First-principles data

We ran DFT (PBEsol) on randomly distributed S_Cu substitutional defects in cubic Cu (space group Fm-3m) (5.8 for every 100 atomic sites of the perfect crystal) and found that its volumetric mass density is 8.91 g/cm3 and its volumetric strain with respect to the ideal crystal with an equal number of sites (error bar of at least 0.5 percentage points) is 2.1 %.

When Hf₀.₅Zr₀.₅O₂ in the tetragonal P42/nmc phase with S at an anion-site fraction of 1.56% (0 GPa, Hf₁₆Zr₁₆O₆₃S quasirandom supercell, single configuration) is calculated with r²SCAN+rVV10, the crystallographic density is 8.173 g/cm3 and the effective polar phonon wavenumber is 162 cm⁻¹.

We ran r²SCAN+rVV10 on HfO₂:(Al,W) in the polar Pca2₁ phase, on 12.5% and 6.25% of cation sites respectively (0 GPa, Hf₂₆Al₄W₂O₆₄ quasirandom supercell, single configuration) and found that its crystallographic density is 9.739 g/cm3 and its effective polar phonon wavenumber is 286 cm⁻¹.

When ZrO₂:(Mg,Mo) in the polar Pca2₁ phase, on 6.25% and 6.25% of cation sites respectively (0 GPa, Zr₂₈Mg₂Mo₂O₆₄ quasirandom supercell, single configuration) is calculated with r²SCAN+rVV10, the crystallographic density is 5.900 g/cm3 and the effective polar phonon wavenumber is 294 cm⁻¹.

We ran r²SCAN+rVV10 on O-deficient, Ca-doped monoclinic ZrO₂ (P21/c), 6.25% of cation sites holding Ca and 3.12% of O sites empty for charge neutrality (coherent with the (001) plane of the polar phase at +2% biaxial strain, in its own most stable orientation, one SQS supercell (Zr₃₀Ca₂O₆₂)) and found that its crystallographic density is 5.591 g/cm3 and its effective polar phonon wavenumber is 344 cm⁻¹.

When randomly distributed F_Rh substitutional defects in cubic AlRh (space group Pm-3m) (11.8 defects per 100 lattice sites, i.e. 24% of the Rh sublattice) is calculated with DFT (PBEsol) (remark: the lattice partly rebuilt itself on relaxing), the volumetric mass density is 6.86 g/cm3 and the volumetric strain with respect to the ideal crystal with an equal number of sites (error bar of at least 0.5 percentage points) is 1.6 %.

We ran r²SCAN+rVV10 on t-phase (P42/nmc) HfO₂ with Sr dopants on 3.12% of cation sites and both compensating (1.56%) and uncompensated (1.56%) vacancies on the O sublattice (0 GPa, Hf₃₁SrO₆₂ quasirandom supercell, single configuration) (remark: the tetragonal cell is distorted, and is tetragonal only on average) and found that its crystallographic density is 10.341 g/cm3 and its effective polar phonon wavenumber is 258 cm⁻¹.

When a-Ru₄₅Mo₃₀N₂₅ (quenched from the melt) is calculated with DFT (PBEsol) (remark: a learned potential made the glass), the mass-to-volume ratio m/V is 10.2 g/cm3.

We ran DFT (PBEsol) on randomly placed Ti atoms on Ta sites in Ta (space group Im-3m) (6.0 per 100 lattice sites) and found that its volumetric mass density is 16.4 g/cm3 and its volumetric strain with respect to the ideal crystal with an equal number of sites (error bar of at least 0.5 percentage points) is -0.4 %.

When randomly distributed Rh_Al substitutional defects in cubic ScAl₃ (space group Pm-3m) (2.9 defects per 100 lattice sites, i.e. 4% of the Al sublattice) is calculated with DFT (PBEsol), the volumetric mass density is 3.33 g/cm3 and the volumetric strain with respect to the ideal crystal with an equal number of sites (error bar of at least 0.5 percentage points) is -0.9 %.

We ran rev-vdW-DF2 on solid La(ptac)3(bipy) (molecular crystal, SG P-1, 2 f.u./primitive cell, hypothetical packing modeled on the Ce analog) and found that its dens. is 1.552 g/cm3.

When (La, W) co-doped monoclinic HfO₂ (P21/c) with 6.25% La and 3.12% W on the cation sites (0 GPa, Hf₂₉La₂WO₆₄ quasirandom supercell, single configuration) is calculated with r²SCAN+rVV10, the crystallographic density is 9.899 g/cm3 and the effective polar phonon wavenumber is 328 cm⁻¹.

When randomly placed Cl atoms on Al sites in CuAl2 (space group I4/mcm) (6.2 per 100 lattice sites, or 9% of the Al sites) is calculated with DFT (PBEsol) (remark: the lattice partly rebuilt itself on relaxing), the volumetric mass density is 4.36 g/cm3 and the volumetric strain with respect to the ideal crystal with an equal number of sites (error bar of at least 0.5 percentage points) is 4.3 %.

We ran r²SCAN+rVV10 on wurtzite GaN co-doped with Be (12.5% of cation sites) and Ge (12.5% of cation sites) (0 GPa, Ga₃₆Be₆Ge₆N₄₈ quasirandom supercell, single configuration) and found that its crystallographic density is 5.880 g/cm3, its effective polar phonon frequency perpendicular to c is 558 cm⁻¹ and its effective frequency of polar phonons polarized along c is 532 cm⁻¹.

When randomly placed I atoms on Mo sites in Mo (space group Im-3m) (3.0 per 100 lattice sites) is calculated with DFT (PBEsol), the volumetric mass density is 10.5 g/cm3 and the volumetric strain with respect to the ideal crystal with an equal number of sites (error bar of at least 0.5 percentage points) is 0.9 %.

We ran r²SCAN+rVV10 on Ca/Ta co-doped tetragonal HfO₂ (P42/nmc) with 3.12% Ca and 6.25% Ta on the cation sites (0 GPa, Hf₂₉Ta₂CaO₆₄ quasirandom supercell, single configuration) (remark: the tetragonal cell is distorted, and is tetragonal only on average) and found that its crystallographic density is 10.351 g/cm3 and its effective polar phonon wavenumber is 261 cm⁻¹.

When solid Lu(diglyme)(hfac)3 (molecular crystal, space group Pna21, 4 formula units per primitive cell, hypothetical packing copied from the Tb analogue) is calculated with rev-vdW-DF2, the dens. is 2.043 g/cm3, the shortest lattice parameter is 11.069 Å, the second-longest unit-cell edge is 12.327 Å and the greatest of the three unit-cell edge lengths is 22.172 Å.

When solid Pr(C13H23)3 (C13H23 has SMILES C=C(C=C([CH2-])C(C)(C)C)C(C)(C)C) (molecular crystal, space group P-1, 2 formula units per primitive cell) is calculated with rev-vdW-DF2, the dens. is 1.221 g/cm3.

When Pr-doped, O-deficient tetragonal Hf₀.₅Zr₀.₅O₂ (P42/nmc) with Pr on 12.5% of cation sites and compensating vacancies on 3.12% of O sites (0 GPa, Hf₁₄Zr₁₄Pr₄O₆₂ quasirandom supercell, single configuration) is calculated with r²SCAN+rVV10 (remark: the tetragonal cell is distorted, and is tetragonal only on average), the crystallographic density is 8.090 g/cm3 and the effective polar phonon wavenumber is 225 cm⁻¹.

We ran rev-vdW-DF2 on solid Y(C12H22NO2)3 (C12H22NO2 has SMILES CCC(C=C([O-])C(C)(C)C)=NCCOC) (molecular crystal, SG P21/c, 4 f.u./primitive cell, hypothetical packing modeled on the Er analog) and found that its dens. is 1.228 g/cm3 and its unique-axis lattice constant is 9.786 Å.

When random vacancies on the Al sublattice of cubic LaAl₂ (space group Fd-3m) (5.9 defects per 100 lattice sites, i.e. 9% of the Al sublattice) is calculated with DFT (PBEsol), the volumetric mass density is 4.83 g/cm3 and the volumetric strain with respect to the ideal crystal with an equal number of sites (error bar of at least 0.5 percentage points) is -1.2 %.

When O-deficient, K-doped monoclinic HfO₂ (P21/c), 6.25% of cation sites holding K and 4.69% of O sites empty for charge neutrality (0 GPa, Hf₃₀K₂O₆₁ quasirandom supercell, single configuration) is calculated with r²SCAN+rVV10, the crystallographic density is 9.614 g/cm3 and the effective polar phonon wavenumber is 338 cm⁻¹.

We ran DFT (PBEsol) on randomly distributed Mo_Rh substitutional defects in cubic Rh (space group Fm-3m) (12.0 for every 100 atomic sites of the perfect crystal) and found that its volumetric mass density is 12.4 g/cm3 and its volumetric strain with respect to the ideal crystal with an equal number of sites (error bar of at least 0.5 percentage points) is 1.4 %.

We ran rev-vdW-DF2 on solid Ti(C12H21Si)2 (C12H21Si has SMILES Cc1c(C)c([Si](C)(C)C)[c-](C)c1C) (molecular crystal, space group Cmce, 2 formula units per primitive cell) and found that its dens. is 1.158 g/cm3, its shortest lattice parameter is 11.144 Å, its second-longest unit-cell edge is 13.992 Å and its greatest of the three unit-cell edge lengths is 15.984 Å.

When randomly distributed Ti_W substitutional defects in cubic W (space group Im-3m) (3.0 for every 100 atomic sites of the perfect crystal) is calculated with DFT (PBEsol), the volumetric mass density is 19.3 g/cm3 and the volumetric strain with respect to the ideal crystal with an equal number of sites (error bar of at least 0.5 percentage points) is -0.2 %.

When solid Cr(C5Me5)(C6H10)(NO) (C6H10 has SMILES C=C(C)C(=C)C) (molecular crystal, space group P21/c, 4 formula units per primitive cell) is calculated with rev-vdW-DF2, the dens. is 1.313 g/cm3 and the unique-axis lattice constant is 23.485 Å.

When solid Ga(C7H14NOS)3 (C7H14NOS has SMILES CC(C)N(C(=O)[S-])C(C)C) (molecular crystal, SG P-1, 2 f.u./primitive cell, hypothetical packing modeled on the In analog) is calculated with rev-vdW-DF2, the dens. is 1.343 g/cm3 and the lowest Γ-point optical phonon wavenumber is 22 cm⁻¹.

We ran r²SCAN+rVV10 on Sr/W co-doped tetragonal HfO₂ (P42/nmc) with 6.25% Sr and 6.25% W on the cation sites (0 GPa, Hf₂₈Sr₂W₂O₆₄ quasirandom supercell, single configuration) (remark: the tetragonal cell is distorted, and is tetragonal only on average) and found that its crystallographic density is 10.095 g/cm3 and its effective polar phonon wavenumber is 259 cm⁻¹.

We ran r²SCAN+rVV10 on Li-doped, O-deficient tetragonal HfO₂ (P42/nmc) with Li on 6.25% of cation sites and compensating vacancies on 4.69% of O sites (0 GPa, Hf₃₀Li₂O₆₁ quasirandom supercell, single configuration) (remark: the tetragonal cell is distorted, and is tetragonal only on average) and found that its crystallographic density is 10.010 g/cm3 and its effective polar phonon wavenumber is 224 cm⁻¹.

We ran r²SCAN+rVV10 on anion-doped polar o-Hf₀.₅Zr₀.₅O₂ with 3.12% of the anion sites occupied by C and 3.12% of the O sites vacant as charge compensation (0 GPa, Hf₁₆Zr₁₆C₂O₆₀ quasirandom supercell, single configuration) and found that its crystallographic density is 8.172 g/cm3 and its effective polar phonon wavenumber is 301 cm⁻¹.

We ran r²SCAN+rVV10 on polar orthorhombic (Pca21) HfO2 with Na on 6.25% of the cation sites and compensating vacancies on 4.69% of the O sites (stress-free, one quasi-random Hf30Na2O61 cell) and found that its crystallographic density is 9.942 g/cm3 and its effective polar phonon wavenumber is 273 cm⁻¹.

When solid C4H10BCl3O (SMILES CC[O+](CC)[B-](Cl)(Cl)Cl) (molecular crystal, space group Pbcn, 8 formula units per primitive cell) is calculated with rev-vdW-DF2, the dens. is 1.506 g/cm3, the shortest lattice parameter is 11.365 Å, the second-longest unit-cell edge is 11.716 Å, the greatest of the three unit-cell edge lengths is 12.670 Å and the lowest Γ-point optical phonon wavenumber is 20 cm⁻¹.